DFT results

| Formula | Symmetry | Functional | Mean atomic volume [Å^3/atom] |
|---|---|---|---|
| Hf$_{2}$Ag intermetallic | I4/mmm, tetragonal | PET-MAD-S 1.6 (machine-learned potential) | 20.4 |